* CaGeN (space group #129): LDA DOS near E_F (about ±0.2 eV) 0.177 states/eV per atom
* MgCoGa (space group #107): HSE06 (remark: doubtful) volume 15.5 A^3/atom
* Be3Zn2Se5 (space group R3m): MACE-MPA-0+D3(BJ) (machine-learned potential) volume 19.3 A^3/atom
* Al5NP4 (space group #160): PBEsol direction-averaged hole mass m_h (harmonic mean) 0.370 m_e, polycrystalline shear modulus in the Voigt-Reuss-Hill approximation 42.06 GPa, Young's modulus (Voigt–Reuss–Hill average) 110.0 GPa, elastic modulus C11 147.1 GPa, elastic modulus C12 71.16 GPa
* NaLiTe (space group #216): HSE06 theoretical energy gap 3.35 eV
* Zn4S3Te (space group #8): Stillinger-Weber (force field) polycrystalline shear modulus in the Voigt-Reuss-Hill approximation 33.50 GPa, Young's modulus (Voigt–Reuss–Hill average) 88.94 GPa, Hill-averaged Poisson ratio 0.328, speed of sound (longitudinal, polycrystalline) 5.366 km s⁻¹, speed of sound (shear waves, polycrystal) 2.717 km s⁻¹, elastic Debye temperature θ_D 322.6 K
* WMoPtAl9 (space group #149): MACE-MPA-0 (machine-learned potential) K_0 152 GPa
* Cr2SiMoC4 (space group #156), with the lattice vectors of Ti2SiMoC4: LDA theoretical energy gap 0.00 eV
* MgHfIrRh (space group #216): SevenNet-l3i5 (machine-learned potential) K_0 172 GPa
* KNaNb2O6 (space group Pm): HSE06 theoretical energy gap 3.34 eV
* CsRbK2ZnSb2 (space group #160): HSE06 softest optical mode frequency at q = 0 (negative if unstable) 20.72 cm⁻¹
* YNi2P2 (space group P-3m1): PBEsol volume 15.3 A^3/atom
* CsHO (space group #36): PBEsol (remark: doubtful: it relaxed to a cell whose proportions differ from the given one's by over 8%) ⟨ε_∞⟩ 3.120, mean long-wavelength refractive index 1.766
* RbTlCuAuI4 (space group #5), +1% uniaxial strain parallel to [100]: HSE06 softest optical mode frequency at q = 0 (negative if unstable) 18.80 cm⁻¹
* C2H3AgClN (space group #11), under an applied pressure of 3 GPa: HSE06+D3(BJ) volume 11.6 A^3/atom
* Zn2GaAl (space group #12), under an applied pressure of 16 GPa: PBEsol DOS near E_F (about ±0.2 eV) 0.275 states/eV per atom, ⟨v_F⟩ 13.90 10⁵ m/s
* In3P2As (space group #21): PBEsol+D3 theoretical energy gap 0.17 eV
* Be2CdZn2S5 (space group #160), under an applied pressure of 4 GPa: r2SCAN (V − V_0)/V_0 -4.594 %
* LaHg3Al (space group #107), +0.5% (001) biaxial strain: SevenNet-l3i5 (machine-learned potential) (remark: without LO-TO splitting) highest phonon wavenumber at q = 0 (without LO–TO splitting) 270 cm⁻¹
* SrNiCl6 (space group R-3m): PBEsol softest optical mode frequency at q = 0 (negative if unstable) -51.05 cm⁻¹
* Cs2AgSbCl6 double perovskite (space group Fm-3m): PBEsol static relative permittivity 12.7
* Ca2CdIn (space group #123): LAK DOS near E_F (about ±0.2 eV) 0.497 states/eV per atom, ⟨v_F⟩ 6.638 10⁵ m/s
* Sc2ZrZn (space group P4/mmm): PBEsol (remark: without LO-TO splitting) highest phonon wavenumber at q = 0 (without LO–TO splitting) 208 cm⁻¹
* BaSrIn2O6 (space group #225): r2SCAN E_f -1.96 eV atom⁻¹